Simulation summary

r2SCAN predicts that the (11-20) surface plane of Fe3Ge2 (space group P-6m2) (7.9 Å thick film) has a density of states N(E) averaged over approximately EF ± 0.2 eV of 0.672 states/eV per atom, a spin polarization near the Fermi level of -33.71 % and a largest single-site spin moment (m_max) of 2.732 μ_B.
PBEsol gives a (010) film of CdPdCa2 (~8 Å thick, indexed on the ordered crystal's axes, outermost Ca replaced by Sr) an electron work function of 2.59 eV.
r2SCAN predicts that the (001) surface plane of CoMo2S4 (space group C2/m) (5.4 Å thick film) (remark: doubtful: it includes the strain energy of another functional's geometry) has a surface energy σ of 1.83 J/m^2.
SevenNet-l3i5 (machine-learned potential) predicts that Al4PAs3 (space group Amm2) has a VRH shear modulus G of 32.78 GPa, a modulus of elasticity (Hill average) of 85.34 GPa, a highest phonon frequency at q = 0 for the cell used in the calculation of 390.1 cm^-1, a Poisson's ratio from the Hill-averaged bulk and shear moduli of 0.301, a hardness (Vickers, empirical estimate) of 4.950 GPa and a speed of sound (longitudinal, polycrystalline) of 5.893 km s⁻¹.
HSEsol gives Ga4Te2SeS (space group P3m1) a calculated E_gap of 1.01 eV.
r2SCAN+rVV10 predicts that a (111) film of Ga2Au (roughly 14 Å in thickness, outermost Ga sites occupied by Sb) has an electron work function of 4.43 eV.
PBE gives the point defect Ge(Si) in Ru2LuSi2 (space group I4/mmm) (1 in every 10 substituted) an a of 4.166 Å, a unit-cell edge length c of 9.506 Å, a mean dopant–neighbour distance over the 5 closest atoms of 2.449 Å and a per-atom volume change ΔV/V0 of 0.728 %.
PBE gives the (10-10) surface of NiAs-type MgTe (space group P63/mmc) (14.5 Å film) a calculated E_gap of 1.27 eV. Experiment gives bulk MgTe (phase not stated) a band gap of 3.5 eV (approximate).